According to r²SCAN, Al$_{7}$Ca$_{6}$O$_{16}$ (I$\bar{4}$3d, cubic) (remark: without LO-TO splitting) has a maximum zone-center phonon frequency (no LO-TO splitting) of 922 cm⁻¹.